formula	case	functional	remark	result
F⁻-assisted Si–Ge bond oxidation by H$_2$O$_2$ in water for the SiH$_2$(OH)-GeH$_3$ cluster model of SiGe	+3 explicit H2O, [preassociated etchant] = 1 M, stepwise oxidation	r²SCAN-D4/SMD//B3LYP-D4	this method missed its lab check; ωB97M-V's barriers for Ge and SiGe are far above those from measured etch rates	Gibbs energy barrier at 25 °C (largest rise from the reactants or any minimum reached first) 42.5 kJ/mol; log10 of the Eyring rate per bond in s⁻¹ (25 °C, 1 mol/L of preassociated etchant) 5.3
SiF$_3$-Ge(SiH$_3$)$_3$ + HO$_2$⁻ reaction in aqueous solution (Si–Ge bond oxidation, SiGe cluster model)	+3 explicit H₂O, c(etchant) = 1 mol/L, stepwise oxidation, alternative to the most favorable path found	LC-ωPBE-D3(BJ)/SMD//B3LYP-D4	this method missed its lab check; ωB97M-V's barriers for Ge and SiGe are far above those from measured etch rates	Gibbs energy barrier at 25 °C (largest rise from the reactants or any minimum reached first) 59.3 kJ/mol
cleavage of the Ge-H bond of GeH$_2$(GeH$_3$)-H (a cluster model of germanium) by OH⁻ with N(CH$_3$)$_4$⁺ in aqueous solution	microsolvated by 3 additional H2O, c(preassociated etchant) = 1 mol/L, direct path without an adduct	LC-ωPBE-D3(BJ)/SMD//B3LYP-D4	this method missed its lab check; rough, as its top isn't a saddle; ωB97M-V's barriers for Ge and SiGe are far above those from measured etch rates	Gibbs energy barrier at 25 °C (largest rise from the reactants or any minimum reached first) 114.5 kJ/mol; log10 of the Eyring rate per bond in s⁻¹ (25 °C, 1 mol/L of preassociated etchant) -7.3
wet-etch reaction in which aqueous HF$_2$⁻ breaks the Si-Si bond of silicon modeled as a SiH(SiH$_3$)$_2$-SiH$_3$ cluster	6 additional explicit H₂O, etchant at 1 mol L⁻¹, alternative pathway (associative) rather than the lowest found	ωB97M-V/C-PCM//B3LYP-D4	this method missed its lab check	Gibbs energy barrier at 25 °C (largest rise from the reactants or any minimum reached first) 134.3 kJ/mol
H$_3$O⁺-mediated In–P bond hydrolysis in In(OH)$_2$(H$_2$O)–PH$_2$ (InP cluster model) in aqueous solution	microsolvated by 3 additional H2O, c(etchant) = 1 mol/L, bond hydrolysis	DLPNO-CCSD(T)/CBS//B3LYP-D4 plus ωB97M-V/SMD solvation	this method missed its lab check; the metal has fewer neighbors than in many solids, so may react far more easily than its film; the metal may hold too few waters; ωB97M-V's barriers on metals are below measured ones	Gibbs energy barrier at 25 °C (largest rise from the reactants or any minimum reached first) 90.6 kJ/mol; log10 of the Eyring rate per bond in s⁻¹ (25 °C, 1 mol/L of etchant) -3.1
reaction of the HF$_2$⁻ anion with TaO(OH)$_2$–OTaO(OH)$_2$ (model compound for Ta$_2$O$_5$) that cleaves the Ta–O linkage in water	pathway with the entering group first bound to the metal, at 1 M etchant with 4 more explicit waters	ωB97M-V/SMD//B3LYP-D4	this method missed its lab check; the metal has fewer neighbors than in many solids, so may react far more easily than its film; the metal may hold too few waters; ωB97M-V's barriers on metals are below measured ones; forms with a further bridge, which can be much lower, were left out	Gibbs energy barrier at 25 °C (largest rise from the reactants or any minimum reached first) 60.0 kJ/mol; log10 of the Eyring rate per bond in s⁻¹ (25 °C, 1 mol/L of etchant) 2.3
silicon nitride Si-N scission by HF$_2$⁻ with NH$_4$⁺ (aqueous, cluster model Si(NHSiH$_3$)$_2$(NH$_2$)-NH$_2$)	with 3 extra water molecules treated explicitly, 1 mol L⁻¹ preassembled etchant, via an associative pathway	ωB97M-V/SMD//B3LYP-D4	this method missed its lab check; ωB97M-V's Si-N barriers are far below those from measured etch rates	Gibbs energy barrier at 25 °C (largest rise from the reactants or any minimum reached first, even off the path) 25.0 kJ/mol; log10 of the Eyring rate per bond in s⁻¹ (25 °C, 1 mol/L of preassociated etchant) 8.4
the aqueous cleavage of the Si-Si bond of Si(SiH3)F2-SiH3 (a cluster model of silicon) by water	4 further explicit waters, in pure water, an alternative to the lowest path found, associative path	LC-ωPBE-D3(BJ)/SMD//B3LYP-D4	this method missed its lab check	Gibbs energy barrier at 25 °C (largest rise from the reactants or any minimum reached first) 96.9 kJ/mol
H$_3$PO$_4$-mediated Sc–N bond scission in the ScN model cluster ScCl$_2$(H$_2$O)-NHSc(OH)$_2$(H$_2$O) in water	alternative path (not the lowest found) with the incoming ligand adding to the metal first, 3 extra explicit waters, 1 M etchant	LC-ωPBE-D3(BJ)/SMD//B3LYP-D4	this method missed its lab check; the metal has fewer neighbors than in many solids, so may react far more easily than its film; the metal may hold too few waters; ωB97M-V's barriers on metals are below measured ones; forms with a further bridge, which can be much lower, were left out	Gibbs energy barrier at 25 °C (largest rise from the reactants or any minimum reached first) 77.2 kJ/mol
the aqueous cleavage of the Si-C bond of Si(OH)3-CH3 (a cluster model of a low-k organosilicate) by HF	1 further explicit water, etchant at 1 mol/L, an alternative to the lowest path found, dissociative path	ωB97M-V/C-PCM//B3LYP-D4	this method missed its lab check; rough, as a constrained structure stands in for a saddle	Gibbs energy barrier at 25 °C (largest rise from the reactants or any minimum reached first) 189.9 kJ/mol
the aqueous cleavage of the Sn-O bond of Sn(OH)3-OIn(OH)2(H2O) (a cluster model of an oxide of In, Ga, Zn or Sn, such as IGZO or ITO) by OH⁻	3 further explicit waters, etchant at 1 mol/L, hydrolysis	PBE0-D3(BJ)/SMD//B3LYP-D4	this method missed its lab check; the metal has fewer neighbors than in many solids, so may react far more easily than its film; the metal may hold too few waters; ωB97M-V's barriers on metals are below measured ones; forms with a further bridge, which can be much lower, were left out	Gibbs energy barrier at 25 °C (largest rise from the reactants or any minimum reached first) 40.1 kJ/mol; log10 of the Eyring rate per bond in s⁻¹ (25 °C, 1 mol/L of etchant) 5.8
reaction of the HF$_2$⁻ anion with Ge(OH)$_3$–OGe(OH)$_3$ (model compound for GeO$_2$) that cleaves the Ge–O linkage in water	associative attack at 1 molar etchant, with 6 more water molecules included explicitly	ωB97M-V/SMD//B3LYP-D4	this method missed its lab check	Gibbs energy barrier at 25 °C (largest rise from the reactants or any minimum reached first) 21.9 kJ/mol; log10 of the Eyring rate per bond in s⁻¹ (25 °C, 1 mol/L of etchant) 9.0; log10 of the second-order Eyring rate constant per bond in L mol⁻¹ s⁻¹ (25 °C, dilute limit) 9.0
H$_3$PO$_4$-mediated Zr–O bond scission in the ZrO$_2$ model cluster ZrF$_3$-OZr(OH)$_3$ in water	alternative path (not the lowest found) with the incoming ligand adding to the metal first, 3 extra explicit waters, 1 M etchant	r²SCAN-D4/SMD//B3LYP-D4	this method missed its lab check; the metal has fewer neighbors than in many solids, so may react far more easily than its film; the metal may hold too few waters; ωB97M-V's barriers on metals are below measured ones; forms with a further bridge, which can be much lower, were left out	Gibbs energy barrier at 25 °C (largest rise from the reactants or any minimum reached first) 39.4 kJ/mol
the aqueous cleavage of the Si-O bond of Si(OSiH3)3-OSiH3 (a cluster model of SiO2) by H2F3⁻	3 further explicit waters, etchant at 1 mol/L, associative path	ωB97M-V/C-PCM//B3LYP-D4	this method missed its lab check	Gibbs energy barrier at 25 °C (largest rise from the reactants or any minimum reached first) 63.9 kJ/mol; log10 of the Eyring rate per bond in s⁻¹ (25 °C, 1 mol/L of etchant) 1.6
water attack facilitated by NH$_3$(aq) on the SiN_x model cluster SiH(OH)$_2$-NHSiH$_3$ with rupture of the Si–N bond	associative attack at 1 molar etchant, with 3 more water molecules included explicitly	r²SCAN-D4/SMD//B3LYP-D4	this method missed its lab check; ωB97M-V's Si-N barriers are far below those from measured etch rates	Gibbs energy barrier at 25 °C (largest rise from the reactants or any minimum reached first) 42.9 kJ/mol; log10 of the Eyring rate per bond in s⁻¹ (25 °C, 1 mol/L of etchant) 5.3
the aqueous cleavage of the Si-H bond of SiH2(NH2)-H (a cluster model of hydrogen-rich nitride or polysilazane) by HF	3 further explicit waters, etchant at 1 mol/L, associative path	LC-ωPBE-D3(BJ)/SMD//B3LYP-D4	this method missed its lab check; probably overstates the barrier, as another protonated group would leave first	Gibbs energy barrier at 25 °C (largest rise from the reactants or any minimum reached first) 100.0 kJ/mol; log10 of the Eyring rate per bond in s⁻¹ (25 °C, 1 mol/L of etchant) -4.7